Computed values

Within RPBE//rev-vdW-DF2, the conversion of adsorbed CH2C(C)CH2O and adsorbed oxygen into adsorbed CH2C(C)CHO and adsorbed OH on Ru(10-15) is found to have a reaction barrier referenced to the separately adsorbed reactants of 1.75 eV.